Calculated properties

DFT-HSE06 gives a (110) slab of tetragonal CoPt4 intermetallic (space group I4/m) (film thickness 12.9 Å) a magnetic moment of 0.8 μB per atom.
BEEF-vdW gives tetragonal MnFe3Pt2Al6 intermetallic (space group I4mm) a magnetic moment of 0.2 μB per atom.
LAK predicts that rhombohedral BaSrOsRhO6 (space group R3) has a magnetic moment of 0.3 μB per atom.
r2SCAN+rVV10 predicts that tetragonal ScFeAl2 intermetallic (space group P4/mmm) has a magnetic moment of 0.7 μB per atom.